Calculations on the La₄Sc(110) surface in No. 139 (film thickness 10.2 Å) with r2SCAN+SOC yield a surface energy of 0.81 J/m2.
With HSE06, we obtain for the Cd₄HgSe₅(100) surface in No. 119 (film thickness 8.6 Å) a surface energy of 0.27 J/m2.
Calculations on the TaCo₂B₄(100) surface in No. 71 (film thickness 7.6 Å) with optB86b-vdW (remark: doubtful: it includes the strain energy of another functional's geometry) yield a surface energy of 3.55 J/m2.
Calculations on the (110) surface of Ta2Ru3 in I4/mmm (8.9 Å film) with rMS-RPBEl (remark: doubtful: it includes the strain energy of another functional's geometry) yield a surface energy of 2.51 J/m2.
With SOGGA, we obtain for the Rb₃AuI₂(100) surface in No. 139 (film thickness 5.1 Å) (remark: doubtful: it includes the strain energy of another functional's geometry) a surface energy of 0.15 J/m2.
Calculations on the RuB(110) surface in No. 109 (film thickness 9.0 Å) with rev-vdW-DF2 (remark: doubtful: it includes the strain energy of another functional's geometry) yield a surface energy of 3.13 J/m2.
Calculations on the Rb₂N₃I(100) surface in No. 127 (film thickness 12.4 Å) with MS1 (remark: doubtful: it includes the strain energy of another functional's geometry) yield a surface energy of 0.15 J/m2.
Calculations on the ScPd₇As₂(100) surface in No. 139 (film thickness 8.0 Å) with PBEsol yield a surface energy of 1.43 J/m2.
Calculations on the MoRuAl₄(100) surface in No. 65 (film thickness 9.0 Å) with r2SCAN yield a surface energy of 1.67 J/m2.
Calculations on the (001) surface of RbAuBr4 in P21/c (13.1 Å film) with r2SCAN yield a surface energy of 0.09 J/m2.
With LDA, we obtain for the (11-20) surface of Ag4Al3 in R-3m (4.3 Å film) a surface energy of 1.40 J/m2.
Calculations on the Ti₂Ru(110) surface in No. 63 (film thickness 8.9 Å) with r2SCAN yield a surface energy of 2.62 J/m2.